We ran r2SCAN, harmonic on Tl3InSb2Te2Se4 (space group P-3m1) and found that its lowest optical phonon at Γ (negative if imaginary) by r2SCAN is 22 cm⁻¹, its highest phonon at Γ without the LO shift by r2SCAN is 180 cm⁻¹, its lowest phonon among the waves that double the cell (negative if imaginary) by r2SCAN is 12 cm⁻¹, its most imaginary phonon (negative, or 0 if there is none) by r2SCAN is 0 cm⁻¹, its top of the phonon spectrum by r2SCAN is 181 cm⁻¹ and its mean phonon frequency by r2SCAN is 82 cm⁻¹. We ran r2SCAN on Be3CoS4 (space group I-42m) and found that its shear modulus is 56 GPa and its Young's modulus is 140 GPa.